A Ga atom (bonded to 4 O at 1.80 to 1.99 Å) in amorphous Ga-Zn oxide (Ga:Zn = 2:1) (defect-free, quenched sample 8) was studied in HSE06 on r2SCAN geometries (remark: such values missed their lab check; a learned potential made the glass), where its C_Q(⁷¹Ga) equals 24.7 MHz.
A Ga atom (bonded to 5 O; 3.73 Å from the defect) at an O vacancy (charge +2; the missing O was bonded to 3 Ga; nearest metals Ga at 2.4 Å, Ga at 2.7 Å, Ga at 2.9 Å, Ga at 3.3 Å and Ga at 3.5 Å) in amorphous InGaZnO_x (In/Ga/Zn molar ratio 1/4/1) was studied in HSE06 on r2SCAN geometries (remark: such values missed their lab check; a learned potential made the glass), where its C_Q(⁷¹Ga) equals -10.8 MHz.
A Ga atom (neighbours O at 1.83, 1.83 and 1.94 Å; H at 1.58 Å; nearest metal Ga at 3.05 Å; 1.58 Å from the defect) at an O vacancy holding one H (charge +1; as H on metal; the missing O was bonded to 3 Ga; nearest metals Ga at 1.9 Å, Ga at 2.2 Å, Ga at 2.6 Å, Ga at 2.7 Å and Ga at 2.9 Å) in amorphous Ga2O3 was studied in DFT (r2SCAN) (remark: such values missed their lab check; a learned potential made the glass; the sign means little, as η is near 1), where its C_Q(⁷¹Ga) equals -26.6 MHz and its quadrupole asymmetry parameter η equals 0.91.
Within HSE06 on r2SCAN geometries, a Ga atom (bonded to 4 O; 3.46 Å from the defect) at an O vacancy (charge 0; the missing O was bonded to 2 Ga and 1 Zn; nearest metals Ga at 1.5 Å, Ga at 1.7 Å, Ga at 3.5 Å, Ga at 3.6 Å and Zn at 3.6 Å) in amorphous Ga-Zn mixed oxide with a molar Ga-to-Zn ratio of 1:1 (remark: such values missed their lab check; a learned potential made the glass; includes a lasting rearrangement of the glass) is found to have a C_Q(⁷¹Ga) of -22.8 MHz.
Within HSE06 on r2SCAN geometries, a Ga atom (neighbours O at 1.80, 1.88 and 1.90 Å; H at 1.73 Å; nearest metal In at 3.21 Å; 1.73 Å from the defect) at an O vacancy holding one H (charge +1; as H on metal; the missing O was bonded to 2 In and 1 Ga; nearest metals Ga at 1.9 Å, In at 2.1 Å, In at 2.2 Å, In at 3.4 Å and In at 3.6 Å) in amorphous In-Ga mixed oxide with a molar In-to-Ga ratio of 2:1 (remark: such values missed their lab check; a learned potential made the glass) is found to have a C_Q(⁷¹Ga) of -23.7 MHz and a quadrupole asymmetry parameter η of 0.74.
A Ga atom (bonded to 5 O; 3.85 Å from the defect) at an O vacancy holding one H (charge +1; as H on metal; the missing O was bonded to 2 Ga and 1 Zn; nearest metals Ga at 2.0 Å, Ga at 2.0 Å, Zn at 2.6 Å, Ga at 3.1 Å and Ga at 3.3 Å) in amorphous Ga-Zn mixed oxide with a molar Ga-to-Zn ratio of 5:1 was studied in LAK on r2SCAN geometries (remark: such values missed their lab check; a learned potential made the glass), where its C_Q(⁷¹Ga) equals -8.1 MHz.
A Ga atom (bonded to 4 O; 2.29 Å from the defect) at interstitial H (charge -1; as H on metal; nearest metals In at 1.8 Å, Ga at 1.9 Å, Ga at 2.3 Å, In at 2.6 Å and Ga at 3.7 Å) in amorphous InGaZnO_x (In/Ga/Zn molar ratio 3/2/1) was studied in LAK on r2SCAN geometries (remark: such values missed their lab check; a learned potential made the glass; usually not the lowest form at this charge; includes a lasting rearrangement of the glass), where its C_Q(⁷¹Ga) equals 18.7 MHz.
Within DFT (r2SCAN), a Ga atom (bonded to 4 O; 3.53 Å from the defect) at interstitial H (charge +1; as a hydroxyl; nearest metals Ga at 2.4 Å, Zn at 2.6 Å, Ga at 2.7 Å, Ga at 3.3 Å and In at 3.4 Å) in amorphous InGaZnO_x (In/Ga/Zn molar ratio 1/2/1) (remark: such values missed their lab check; a learned potential made the glass) is found to have a C_Q(⁷¹Ga) of 12.6 MHz and a quadrupole asymmetry parameter η of 0.82.
Within HSE06 on r2SCAN geometries, a Ga atom (bonded to 5 O at 1.87 to 2.04 Å) in amorphous Ga-Zn mixed oxide with a molar Ga-to-Zn ratio of 1:2 (quenched structure 4, no defects) (remark: such values missed their lab check; a learned potential made the glass) is found to have a C_Q(⁷¹Ga) of -7.9 MHz.
Within DFT (r2SCAN), a Ga atom (bonded to 4 O; 3.69 Å from the defect) at an O vacancy holding one H (charge -1; as H on metal; the missing O was bonded to 3 Ga; nearest metals Ga at 1.6 Å, Ga at 1.8 Å, Ga at 2.5 Å, Ga at 3.4 Å and Ga at 3.6 Å) in amorphous In-Ga mixed oxide with a molar In-to-Ga ratio of 1:5 (remark: such values missed their lab check; a learned potential made the glass; metals trap two of the electrons, and in HSE06 such forms are almost never as stable as charge +1; the sign means little, as η is near 1) is found to have a C_Q(⁷¹Ga) of 15.8 MHz and a quadrupole asymmetry parameter η of 0.99.
A Ga atom (bonded to 4 O; 3.68 Å from the defect) at an O vacancy with one H 3.0 Å away (charge -1; as H on metal; the missing O was bonded to 2 Ga and 1 Zn; the metals nearest to the vacant site are Zn at 1.8 Å, In at 2.0 Å, In at 2.5 Å, Ga at 3.3 Å and Ga at 3.5 Å) in amorphous InGaZnO_x (In/Ga/Zn molar ratio 2/3/1) was studied in DFT (r2SCAN) (remark: such values missed their lab check; a learned potential made the glass; metals trap two of the electrons, and in HSE06 such forms are almost never as stable as charge +1; includes a lasting rearrangement of the glass), where its C_Q(⁷¹Ga) equals -16.4 MHz and its quadrupole asymmetry parameter η equals 0.31.
Within LAK on r2SCAN geometries, a Ga atom (bonded to 4 O; 3.46 Å from the defect) at an O vacancy holding two H (charge +2; as one H on metal and a hydroxyl; the missing O was bonded to 2 Ga and 2 Zn; nearest metals Zn at 1.5 Å, Ga at 1.9 Å, Zn at 2.2 Å, Ga at 2.3 Å and Ga at 3.3 Å) in amorphous InGaZnO_x (In/Ga/Zn molar ratio 1/3/2) (remark: such values missed their lab check; a learned potential made the glass) is found to have a C_Q(⁷¹Ga) of 16.1 MHz.
Within LAK on r2SCAN geometries, a Ga atom (neighbours O at 1.79, 1.85, 1.86 and 1.90 Å; nearest metal In at 2.99 Å; 2.53 Å from the defect) at interstitial H (charge +1; as a hydroxyl; nearest metals Ga at 2.5 Å, In at 2.7 Å, Zn at 2.7 Å, Zn at 2.7 Å and Zn at 2.9 Å) in amorphous InGaZnO_x (In/Ga/Zn molar ratio 1/1/2) (remark: such values missed their lab check; a learned potential made the glass) is found to have a C_Q(⁷¹Ga) of -24.5 MHz and a quadrupole asymmetry parameter η of 0.63.
A Ga atom (bonded to 4 O at 1.82 to 1.91 Å) (the higher in coupling of 2 such) in amorphous In-Ga mixed oxide with a molar In-to-Ga ratio of 1:2 (quenched structure 3, no defects) was studied in HSE06 on r2SCAN geometries (remark: such values missed their lab check; a learned potential made the glass; the sign means little, as η is near 1), where its C_Q(⁷¹Ga) equals 18.5 MHz.
Within HSE06 on r2SCAN geometries, a Ga atom (bonded to 4 O at 1.82 to 1.89 Å) (the higher in coupling of 2 such) in amorphous InGaZnO_x (In/Ga/Zn molar ratio 1/3/6) (quenched structure 7, no defects) (remark: such values missed their lab check; a learned potential made the glass) is found to have a C_Q(⁷¹Ga) of 17.8 MHz.
A Ga atom (bonded to 4 O; 3.65 Å from the defect) at an O vacancy holding one H (charge -1; as H on metal; the missing O was bonded to 1 Ga and 2 Zn; nearest metals Ga at 1.6 Å, Zn at 1.7 Å, Zn at 2.3 Å, Zn at 3.1 Å and Zn at 3.2 Å) in amorphous InGaZnO_x (In/Ga/Zn molar ratio 1/1/4) was studied in LAK on r2SCAN geometries (remark: such values missed their lab check; a learned potential made the glass; metals trap two of the electrons, and in HSE06 such forms are almost never as stable as charge +1), where its C_Q(⁷¹Ga) equals -16.6 MHz.
Within LAK on r2SCAN geometries, a Ga atom (bonded to 4 O; to 5 O without the defect; 2.22 Å from the defect) at an O vacancy (charge +2; the missing O was bonded to 1 In and 2 Ga; nearest metals Ga at 2.2 Å, Ga at 2.3 Å, In at 2.5 Å, Ga at 2.8 Å and Ga at 3.6 Å) in amorphous In-Ga mixed oxide with a molar In-to-Ga ratio of 1:1 (remark: such values missed their lab check; a learned potential made the glass) is found to have a C_Q(⁷¹Ga) of -30.0 MHz.